Calculated properties

A (001)-oriented surface of K₂MgH₄ [I4/mmm] (13.4 Å thick film) was studied in LAK, where its ionization potential (IP) equals 3.91 eV.